Simulation summary

HfTiAg10 in I4/mmm was studied in HSE, where its density of states within about 0.4 eV of the Fermi energy equals 0.470 states/eV per atom, its highest phonon frequency at q = 0 for the cell used in the calculation equals 238.3 cm⁻¹ and its mixing enthalpy with respect to P4/mmm HfAg5 and P4/mmm TiAg5 equals -5.665 meV per atom.
A S-for-N substitution in Ti3InN in Cmmm (1 out of 6) was studied in WC, where its density of states within about 0.4 eV of the Fermi energy equals 0.710 states/eV per atom.